AuAsO2 in P2_1/m by DFT-PBEsol → lowest q = 0 optical phonon frequency ν_opt (minus sign if imaginary) 46.46 1/cm, average electronic part of the relative permittivity 8.205, mean long-wavelength refractive index 2.865
Al2InP3 in P6_322, under biaxial strain of -1.2% in the (10-10) plane by GFN1-xTB (tight binding) → lowest q = 0 optical phonon frequency ν_opt (minus sign if imaginary) 76.69 1/cm
BBr3 in P6_3/m, at a pressure of 4 GPa by rVV10 → lowest q = 0 optical phonon frequency ν_opt (minus sign if imaginary) 52.61 1/cm
Hg3CdSe4 in R3m, in the unit cell of Hg3ZnSe4 by DFT-PBEsol → lowest q = 0 optical phonon frequency ν_opt (minus sign if imaginary) 14.81 1/cm